FInO$_{3}$Se [No. 11], point defect P$_\text{O}$ (2-fold site), 1 out of 12 | DFT (r2SCAN) | substitutional energy 4.7 eV